Simulation summary

r²SCAN predicts that MgGa₂TiO₆ (R3) (remark: signs depend on the cell's orientation) has an e11 coefficient of -0.80 C/m2, an e14 coefficient of 0.48 C/m2, an e15 coefficient of -0.11 C/m2, an e22 coefficient of -0.03 C/m2, an e31 coefficient of 0.18 C/m2 and an e33 coefficient of 0.07 C/m2. r2SCAN and r2SCAN+rVV10 predicts that BaSnS2 (P21/c) has a low-frequency dielectric constant of 15. r²SCAN gives LaRuGe₃ (I4mm) a bulk resistivity at room temperature of 28 μΩ·cm. r2SCAN+rVV10 gives CaAgBi (P63mc) (at 300 K) a median free path ℓ of the phonons that carry heat of 21 nm, a v_median of heat-carrying phonons of 1.6 km s⁻¹ and a κ-weighted median phonon relaxation time of 12 ps. r2SCAN + spin-orbit coupling gives holes in NaCuO2 (C2/m) (remark: The undoped crystal's own electrons and holes change the coefficient by 10 μV/K or more up to 10¹⁸ per cm³ at 600 K and up to 10¹⁹ at 900 K, and the second set's often at heavier doping and lower temperature too. Those values, of which some even have their sign reversed, hang on the gap, and on giving electrons and holes the same relaxation time. r2SCAN usually makes a gap too narrow. HSE06 gives these bands a gap of 2.52 eV) a thermopower at 300 K for a doping level of 1e+18 cm⁻³ of 783 μV/K, a thermopower at 300 K for a doping level of 1e+19 cm⁻³ of 585 μV/K, a thermopower at 300 K for a doping level of 1e+20 cm⁻³ of 391 μV/K and a thermopower at 300 K for a doping level of 1e+21 cm⁻³ of 214 μV/K. r²SCAN predicts that ZnIr₂S₄ (Fd3̄m) has a hole Fröhlich coupling constant of 0.28 and an electron Fröhlich coupling constant of 0.15. r²SCAN predicts that SrHgGeSe4 (Ama2) (remark: signs depend on the cell's orientation) has a SHG coefficient d32 of -28.2 pm/V, a SHG coefficient d31 of 15.7 pm/V and a SHG coefficient d33 of 14.1 pm/V. HSE06 + spin-orbit coupling predicts that electrons in ScAlO3 (R-3) has a largest ratio of power factor to scattering time at 300 K of 31 ×10¹⁰ W/(m K² s), a largest ratio of power factor to scattering time at 600 K of 50 ×10¹⁰ W/(m K² s) and a largest ratio of power factor to scattering time at 900 K of 60 ×10¹⁰ W/(m K² s).